UCs<sub>2</sub>I<sub>5</sub>Br (space group #107) / PBEsol / atomic volume 43.9 A^3/atom